Compound & Symmetry & Case & Functional & Calculated HOMO-LUMO gap [eV] \\
\hline
kesterite Cu2ZnSnSe4 & I-4 & Ir substituting for Sn, 1 in 4 & GGA-PBEsol & 0.000 \\